Computed values

According to transition-state theory on PBEsol with r2SCAN+rVV10's prefactor, an isolated Co adatom on a pseudomorphic Au monolayer on Ru(0001) (remark: not checked against measurements; the added element's arrangement is assumed; only a scale, as the barrier is under 3 kT) has a rate per path of hopping in the easiest direction (250 °C) of 2.8e+11 s⁻¹ and a rate per path of hopping in the easiest direction (400 °C) of 4.5e+11 s⁻¹.
According to transition-state theory on PBEsol with r2SCAN+rVV10's prefactor, an individual silver atom adsorbed on the (111) surface of platinum under an equibiaxial compressive strain of 3% (remark: not checked against measurements; only a scale, as the barrier is under 3 kT) has a rate per path of hopping in the easiest direction (250 °C) of 1.5e+11 s⁻¹ and a rate per path of hopping in the easiest direction (400 °C) of 2.4e+11 s⁻¹.
At the transition-state theory on r2SCAN+rVV10 level, a single vanadium atom on the (110) face of tungsten (remark: this method missed its lab check on barriers; functionals disagree on its spin) shows a rate per path of hopping in the easiest direction (25 °C) of 970 s⁻¹, a rate per path of hopping in the easiest direction (100 °C) of 81000 s⁻¹, a rate per path of hopping in the easiest direction (250 °C) of 1.3e+07 s⁻¹ and a rate per path of hopping in the easiest direction (400 °C) of 2.1e+08 s⁻¹.